DFT results

[HSE06+D3(BJ)] ZnBi2F12 (No. 2), isolated sheet, number of layers: 2: electron affinity = 7.76 eV
[LDA] Nb3TeI7 (P3m1), sheet, 1 layer (remark: doubtful): electron affinity = 4.38 eV